[HSE06, with a core hole] wolframite-type scandium tantalate (P2/c, monoclinic), element: O: difference between the highest and lowest site-resolved oxygen 1s binding energies in HSE06 = 0.04 eV